How well do first-principles methods describe Pd21Ge8 (I41/a)?

### Density
| source | value | notes |
|---|---|---|
| r²SCAN | 10.76 g/cm³ | calculated |
| r2SCAN+rVV10 | 10.9 g/cm³ | calculated |
| experiment | 10.92 g/cm³ | Pt8Al21 type |